Mg$_{3}$Cd$_{3}$STe$_{5}$ in No. 156, indium substitutional on cadmium (next to 3 S and 1 Te), 1 in 12
functional: HSE06 hybrid DFT
calculated electronic gap between occupied and empty levels: 0.000 eV

RuAl$_{2}$ in No. 139, vanadium substitutional on aluminum, 1 in 18
functional: r²SCAN+D3(BJ)
remark: doubtful: the moment doesn't fit the electron count, so bands are partly filled on this k-mesh
calculated electronic gap between occupied and empty levels: 0.000 eV

In$_{6}$GaN$_{7}$ in No. 119
functional: MS-PBEl
calculated electronic gap between occupied and empty levels: 0.000 eV

M-type LuTaO4 in C2/c, Li substituting for Ta, 1 in 4
functional: CAM-B3LYP
calculated electronic gap between occupied and empty levels: 5.609 eV
net μ$_{spin}$ per cell: 4 Bohr magnetons
maximum site-projected spin moment: 0.808 Bohr magnetons

Bi3InSe6 in P21/m, Cd substituting for Bi (site 1 of 3), 16.7% Cd
functional: r2SCAN meta-GGA
calculated electronic gap between occupied and empty levels: 0.000 eV

Mg$_{3}$VO$_{4}$ in No. 65, tantalum substitutional on vanadium, 1 in 4
functional: DFT (PBEsol)
calculated electronic gap between occupied and empty levels: 0.000 eV

Cu2ZnGeTe4 in I-4, Si substituting for Te, 1 in 16
functional: HSE06 hybrid DFT
calculated electronic gap between occupied and empty levels: 0.000 eV

CdAt$_{2}$, neutral astatine antisite on the cadmium site in a sheet, 36-atom cell
functional: HSE06 hybrid DFT
calculated electronic gap between occupied and empty levels: 1.100 eV
net μ$_{spin}$ per cell: 3 Bohr magnetons
maximum site-projected spin moment: 1.183 Bohr magnetons

Ba$_{2}$SrCl$_{6}$ in No. 189, sulfur substitutional on chlorine (12-fold site), 1 in 36
functional: DD-RSH-CAM
calculated electronic gap between occupied and empty levels: 3.876 eV
net μ$_{spin}$ per cell: 1 Bohr magnetons

In4Al3P7 in R3m, neutral Al interstitial, 42-atom cell
functional: r²SCAN+D3(BJ)-ATM
calculated electronic gap between occupied and empty levels: 0.000 eV

Ti$_{2}$Sn$_{3}$S$_{4}$Se$_{6}$ in No. 1, gallium substitutional on tin (next to 2 S and 4 Se), 1 in 6
functional: optB86b-vdW
calculated electronic gap between occupied and empty levels: 0.000 eV

Na$_{2}$HgBr$_{4}$ in No. 65
functional: rMS-RPBEl
calculated electronic gap between occupied and empty levels: 2.217 eV

alpha-Zr$_{2}$N$_{2}$S, phosphorus substitutional on nitrogen, 1 in 12
functional: DFT (PBEsol)
calculated electronic gap between occupied and empty levels: 0.051 eV

Ge$_{7}$C in No. 44, neutral germanium vacancy (site 7 of 7), 32-atom cell
functional: HSE06 hybrid DFT
calculated electronic gap between occupied and empty levels: 0.000 eV

Li2O in Pnma, Ir substituting for Li (3-fold site), 12.5% Ir
functional: r²SCAN+SOC
calculated electronic gap between occupied and empty levels: 0.000 eV

stannite Cu$_{2}$ZnSiTe$_{4}$ in No. 121, platinum substitutional on zinc, 1 in 4
functional: r²SCAN+D3(BJ)-ATM
calculated electronic gap between occupied and empty levels: 0.000 eV

In7As6Sb in P1, Te substituting for As (site 5 of 6), 1 in 12
functional: r2SCAN meta-GGA
calculated electronic gap between occupied and empty levels: 0.000 eV

KInH in R-3m
functional: LAK
calculated electronic gap between occupied and empty levels: 0.000 eV

CaLaAuSn in No. 216, antimony substitutional on tin, 1 in 8
functional: PBEsol+D3
calculated electronic gap between occupied and empty levels: 0.000 eV

In$_{5}$GaP$_{4}$Sb$_{2}$ in No. 8, magnesium substitutional on indium (site 2 of 5), 1 in 15
functional: HSE06 hybrid DFT
calculated electronic gap between occupied and empty levels: 0.000 eV

2H-WTe$_{2}$, nickel substitutional on tungsten, 1 in 8
functional: HSE06 hybrid DFT
calculated electronic gap between occupied and empty levels: 0.000 eV

Ge$_{3}$S$_{2}$Se in No. 11, phosphorus substitutional on sulfur (site 2 of 2), 1 in 8
functional: HSE06 hybrid DFT
calculated electronic gap between occupied and empty levels: 0.000 eV

In$_{2}$Ga$_{4}$P$_{3}$Sb$_{3}$ in No. 156, neutral indium vacancy (next to 3 P and 1 Sb), 48-atom cell
functional: HISS
remark: doubtful: the moment doesn't fit the electron count, so bands are partly filled on this k-mesh
calculated electronic gap between occupied and empty levels: 0.000 eV
net μ$_{spin}$ per cell: 1.5 Bohr magnetons
maximum site-projected spin moment: 0.244 Bohr magnetons

MgPtO3 in R3c, Cu substituting for Mg, 1 in 8
functional: rVV10+U+SOC
calculated electronic gap between occupied and empty levels: 1.161 eV